Calculated properties

Al(NH₃)Br₃ (space group R3m), element: N, hole: whole by r2SCAN, with a whole hole => first inflection of the N K edge with a whole hole 403.9 eV, first peak of the N K edge with a whole hole 404.5 eV, cross-section at the first peak of the N K edge with a whole hole 5.446 Mb, tallest peak of the N K edge with a whole hole 404.5 eV
Cs2(NO3)Br (space group Imm2), element: N, hole: whole by r2SCAN, with a whole hole => first inflection of the N K edge with a whole hole 404.2 eV, first peak of the N K edge with a whole hole 404.5 eV, cross-section at the first peak of the N K edge with a whole hole 6.459 Mb, tallest peak of the N K edge with a whole hole 404.5 eV